Simulation summary

According to r2SCAN+rVV10 with HSE06 band edges, the orthorhombic CrB(010)/monoclinic MgGeO<sub>3</sub>(110) interface (remark: this method failed a lab check: a barrier's change between two metals on one substrate) has an electron barrier of 0.62 eV and a hole barrier of 3.97 eV. According to r²SCAN, Pt<sub>3</sub>Hf on an a-ZrO<sub>2</sub> substrate (remark: a learned potential made the glass) has a work function of the parted electrode of 4.464 eV and a unrelaxed work of separation of 2.142 J/m². According to r2SCAN+rVV10, P63/mmc Cr2AlC(0001) on Fm-3m KF(100) (remark: this method failed a lab check: work of separation) has a work of separation of 0.40 J/m². According to r2SCAN+rVV10, Fm-3m Au(110) on Cmce FeSi2(110) has a shortest distance across of 2.34 Å and an interface dipole of 0.03 eV. According to r2SCAN+rVV10, hexagonal Os(0001) grown on rhombohedral NaScO<sub>2</sub>(0001) has a shortest distance across of 2.99 Å and an interface dipole of 3.37 eV. According to r2SCAN+rVV10, TiSi<sub>2</sub>(001) [Fddd] grown on tetragonal PbTiO<sub>3</sub>(100) has a shortest distance across of 1.73 Å and an interface dipole of -0.21 eV. According to r²SCAN, the TiSi<sub>2</sub>/Si(001) interface, with segregated Sb has an interface energy of 1.57 J/m². According to r²SCAN, crystalline MoZrC<sub>2</sub> on an a-HfO<sub>2</sub> substrate (remark: a learned potential made the glass; this method failed its lab check) has an effective work function of 4.261 eV. At the r2SCAN with HSE06 band edges level, the Cr/GaN(000-1) interface (remark: this method failed its lab check) shows an electron barrier of 0.66 eV and a hole barrier of 2.49 eV. When Cr on GaN is measured, the Schottky barrier for electrons is 0.53 eV (n-type, chemically cleaned, air-exposed, I-V). According to r2SCAN+rVV10, Pmn21 Cu2MgSiSe4(110) on P4/nmm BaHI(001) has a work of separation of 0.18 J/m², a shortest distance across of 2.87 Å and an interface dipole of 0.32 eV. At the r2SCAN+rVV10 with HSE06 band edges level, the monoclinic Nb<sub>2</sub>O<sub>5</sub>(100)/cubic ZnS(110) heterojunction shows a valence offset (film less substrate) of -2.45 eV and a conduction offset (film less substrate) of -1.75 eV. At the r2SCAN with HSE06 band edges level, the Pd<sub>2</sub>As/Si(001) interface (remark: this method failed its lab check) shows an electron barrier of 0.59 eV and a hole barrier of 0.53 eV.